Simulation summary

crystal  symmetry  case  functional  remark  result
amorphous In-Ga-Zn oxide (In:Ga:Zn = 3:1:2)  -  O atom (bonded to 2 In, 1 Ga and 1 Zn; 3.23 Å from the defect) at an O vacancy holding one H (charge -1; as H on metal; the missing O was bonded to 3 In; nearest metals In at 1.9 Å, In at 2.2 Å, In at 2.2 Å, Zn at 3.5 Å and Zn at 3.5 Å)  r2SCAN  not checked against measurements; a learned potential made the glass; it may ionize in a larger cell; metals trap two of the electrons, and in HSE06 such forms are almost never as stable as charge +1; includes a lasting rearrangement of the glass; without the cell's charged background, about 0.2 eV higher per unit of positive charge; with the core hole its sign may differ  initial-state contribution to the O 1s binding energy shift from the average over O atoms in the defect-free film -0.20 eV; O 1s binding energy shift in the initial-state approximation, relative to the same atom without the defect -0.01 eV
bare W(110) surface  -  surface W atom (bonded to 10 W, and to O and S of the adsorbate; 0.1 Å above the adsorbate-free surface's top heavy atom) beside reacted SOCl2 (split into S (on W), O (on W) and 2 × Cl (on W)), adsorbed at a surface density of 0.88 × 10¹⁴ per cm²  PBEsol ΔSCF on r2SCAN+rVV10 geometries  its lab check passed, but had no case like this; other products may be lower  W 4f7/2 BE (vs. E_F, one-point calibration to experiment) 31.65 eV; XPS chemical shift of W 4f7/2 from the substrate component 0.26 eV
hafnium carbide (HfC)  Fm3̄m, cubic  shear plane (111), shear direction [112̄], remaining stresses zero  r2SCAN  past the first instability in r2SCAN  Cauchy shear stress at 42% shear strain 56.6 GPa; Cauchy shear stress at 45.5% shear strain 56.0 GPa; Cauchy shear stress at 49% shear strain 54.8 GPa
ordered Hf₀.₅Zr₀.₅O₂  Pc, monoclinic  Mn_Hf, polar orthorhombic phase, Hf and Zr in alternate (001) planes, charge -2, spin 5/2, about C1 symmetry, nucleus: Mn with 6 O at 2.09 to 2.34 Å, part of the defect and with the most spin  HSE06  not checked against measurements; the sign means little, as η is near 1  nuclear quadrupole coupling constant of ⁵⁵Mn -24.3 MHz; quadrupole asymmetry parameter 0.95
a-InGaZnO (In:Ga:Zn = 2:1:2)  -  In atom (bonded to 6 O; 3.76 Å from the defect) at an O vacancy (charge 0; the missing O was bonded to 1 Ga and 3 Zn; nearest metals Zn at 1.2 Å, Ga at 1.9 Å, Zn at 2.3 Å, Zn at 2.6 Å and Zn at 3.6 Å)  LAK on r2SCAN geometries  such values missed their lab check, which had only other elements; a learned potential made the glass  ¹¹⁵In quadrupolar coupling constant C_Q 219 MHz
Al(CH₃)₂Cl₂ adspecies on the Al termination of NiAl(100)  -  -  r2SCAN+rVV10//rev-vdW-DF2  the same calculation in rev-vdW-DF2 missed its lab check; some starts fell apart, so it may be short-lived  E_f (vs. Al(s), CH₄(g), HCl(g), H₂(g)) -3.55 eV
β-Si₃N₄(0001) covered with NH₂ (6.0 nm⁻²) and NH (6.0 nm⁻²)  -  band of the C-C stretch of CH2 bonded to C and Si (mixed with the C-C stretch of CH3 bonded to C; rock of CH3 bonded to C; the lower in wavenumber of 2 such; one mode per cell) at the reacting site after the step N-H* + Si(nPr)(OMe)3 → N-Si(nPr)(OMe)2* + MeOH, A_cell = 1.5 nm²  PBEsol  the product may have lower forms  ⟨d⟩ of the stretching bonds 1.528 Å
saddle point for the gas-phase Nb(CH₃)₃F₂ + Al(CH₃)₃ → Nb(CH₃)₄F + Al(CH₃)₂F ligand-exchange reaction  -  reaction step 2 of 2 on the singlet potential energy surface  ωB97X-D3(BJ)  -  scissile Nb–F bond distance 3.88 Å; Mayer bond order for the niobium–fluorine bond that undergoes cleavage in the reaction 0.00; scissile Al–C bond distance 2.72 Å; Mayer bond order for the aluminum–carbon bond that undergoes cleavage in the reaction 0.18; distance between the Nb and C atoms that become bonded in the reaction 2.20 Å; Mayer bond order (MBO) of the Nb–C bond created during the reaction 0.96
non-crystalline Nb₂O₅  -  reaction Nb-O + H2S → Nb-SH + H-O of one molecule with one Nb-O bond, single 2.01 Å bond picked for low TS energy, attacked Nb 5-fold coordinated by O, leaving O 2-fold coordinated by Nb, bond angle at that O 151°  transition-state theory on r2SCAN+rVV10  not checked against measurements; a learned potential made the glass; other bonds change too; the search is unsure in glasses with a metal; the attacked bond doesn't fully break; no tunnelling or back reaction  lg k at 400 °C (rate constant k in s⁻¹, reactant molecule already beside the bond) 10.3; base-10 logarithm of the per-bond reaction rate in s⁻¹ under equilibrium with the gas phase (p = 1 bar, T = 400 °C) 3.5; lg k at 900 °C (rate constant k in s⁻¹, reactant molecule already beside the bond) 11.4; base-10 logarithm of the per-bond reaction rate in s⁻¹ under equilibrium with the gas phase (p = 1 bar, T = 900 °C) 4.1
a-InGaZnO (In:Ga:Zn = 2:1:3)  -  In atom (bonded to 6 O; 2.79 Å from the defect) at two interstitial H from a split H2 (charge 0; as one H on metal and a hydroxyl; the metals nearest to either H are Zn at 1.7 Å, Zn at 1.8 Å, Zn at 2.2 Å, In at 2.6 Å and In at 2.8 Å)  r2SCAN  not checked against measurements; a learned potential made the glass; with the core hole its sign may differ  initial-state contribution to the In 1s binding energy shift from the average over In atoms in the defect-free film 0.12 eV; In 1s binding energy shift in the initial-state approximation, relative to the same atom without the defect 0.27 eV
bare non-crystalline Al₂O₃  -  one impact of a neutral 15 eV Ar atom, θ_in = 0°, aimed 0.1 Å from the topmost atom, here O, along a line 0.10 Å from O in the top level and 1.49 Å from Al 0.5 Å below the top level, surface at 0 K  PBEsol on r2SCAN geometries  not checked against measurements; one trajectory, not a mean; a learned potential made the glass  E(relaxed slab) + E(departed species at rest) − E(initial slab) − E(free projectile) 1.65 eV
In interstitial at the a-SiO₂/a-InGaZnO₄ interface, structural model 2  -  2.3 Å into the amorphous InGaZnO4 from interface 1, bonded to 4 O at charge +3  HISS  one site in one model; shallow levels aren't counted; includes a wider rearrangement of the stack; the defect moves or rebonds away from this site  Fermi-level-independent charge state in the band gap of amorphous InGaZnO₄ 3 e